{"compound": "Ta2Ti2Cu3", "space_group": "P3m1", "method": "PET-OMAD-S (machine-learned potential)", "Hill shear modulus [GPa]": 70.57, "VRH Young's modulus [GPa]": 183.7, "ω_max(Γ) of the simulation cell [cm-1]": 317.3, "ΔH_mix relative to Ta4Cu3 (P6/mmm) and Ti4Cu3 (P6/mmm) [meV/atom]": -11.95, "Voigt-Reuss-Hill Poisson ratio ν_VRH": 0.302, "isotropic aggregate VP [km/s]": 4.819}
{"compound": "Ni5Co3Nb4", "space_group": "#38", "method": "PET-OMat-S (machine-learned potential)", "Hill shear modulus [GPa]": 80.82, "VRH Young's modulus [GPa]": 213.1, "ω_max(Γ) of the simulation cell [cm-1]": 373.9, "ΔH_mix relative to NbCo2 (P63/mmc) and NbNi2 (P63/mmc) [meV/atom]": 9.421, "Voigt-Reuss-Hill Poisson ratio ν_VRH": 0.318, "isotropic aggregate VP [km/s]": 5.795}
{"compound": "GaIn3SbP2As", "space_group": "Cm", "method": "MACE-MPA-0+D3(BJ) (machine-learned potential)", "Hill shear modulus [GPa]": 23.91, "VRH Young's modulus [GPa]": 63.40, "ω_max(Γ) of the simulation cell [cm-1]": 324.2, "ΔH_mix relative to GaIn3P3As (Pm) and GaIn3Sb3As (Pm) [meV/atom]": 21.55, "Voigt-Reuss-Hill Poisson ratio ν_VRH": 0.326, "calculated Vickers hardness (empirical relation) [GPa]": 3.611}
{"compound": "ordered Hf0.5Ti0.5Pd2O6", "space_group": "#12", "method": "SevenNet-0 (machine-learned potential)", "Hill shear modulus [GPa]": 50.15, "VRH Young's modulus [GPa]": 138.6, "ω_max(Γ) of the simulation cell [cm-1]": 640.7, "ΔH_mix relative to TiPd2O6 (P-31m) and HfPd2O6 (P-31m) [meV/atom]": 2.718, "Voigt-Reuss-Hill Poisson ratio ν_VRH": 0.382, "isotropic aggregate VP [km/s]": 6.177}